Simulation summary

- M′-TaNdO4: r2SCAN density 8.13 g/cm^3, signed distance to the hull of all other phases (positive above) -67 meV per atom
- Sn2Bi2Te5 (P-3m1, trigonal): r2SCAN density 6.88 g/cm^3, signed distance to the hull of all other phases (positive above) 2 meV per atom, cohesive energy of the solid 2.76 eV atom⁻¹
- PdFeNi2O6 (R3, rhombohedral): r²SCAN+U density 6.22 g/cm^3, signed distance to the hull of all other phases (positive above) 55 meV per atom, N(EF) 0.21 per eV per atom
- AlMn3Mg2S8 (C2/m, monoclinic): r2SCAN density 3.07 g/cm^3, signed distance to the hull of all other phases (positive above) 53 meV per atom, cohesive energy of the solid 4.03 eV atom⁻¹, N(EF) 0.20 per eV per atom
- Mg5Ga2 (Ibam): LDA density 3.21 g/cm^3, signed distance to the hull of all other phases (positive above) -10 meV per atom, N(EF) 0.36 per eV per atom
- CdCu2GeTeS3 (Cm, monoclinic): r2SCAN density 5.11 g/cm^3, signed distance to the hull of all other phases (positive above) 41 meV per atom, cohesive energy of the solid 3.39 eV atom⁻¹
- ordered Sb2Te1.5Se1.5 (R3m, rhombohedral): r²SCAN+D4 density 6.07 g/cm^3, signed distance to the hull of all other phases (positive above) 5 meV per atom
- TiAl3-type Ga3Hf: r2SCAN density 9.60 g/cm^3, signed distance to the hull of all other phases (positive above) -36 meV per atom, cohesive energy of the solid 4.15 eV atom⁻¹, N(EF) 0.24 per eV per atom
- As16S17 (P2, monoclinic): r²SCAN+rVV10 density 3.37 g/cm^3, signed distance to the hull of all other phases (positive above) 26 meV per atom, cohesive energy of the solid 3.21 eV atom⁻¹
- GdLaO2 (R-3m, rhombohedral): r2SCAN density 8.56 g/cm^3, signed distance to the hull of all other phases (positive above) 32 meV per atom, cohesive energy of the solid 6.46 eV atom⁻¹, N(EF) 0.30 per eV per atom
- Al3Au8La3 (Immm, orthorhombic): r2SCAN density 11.60 g/cm^3, signed distance to the hull of all other phases (positive above) 65 meV per atom, cohesive energy of the solid 4.30 eV atom⁻¹, N(EF) 0.49 per eV per atom
- Ag2InGaO4 (P-3m1): r2SCAN density 7.22 g/cm^3, signed distance to the hull of all other phases (positive above) 47 meV per atom, cohesive energy of the solid 4.06 eV atom⁻¹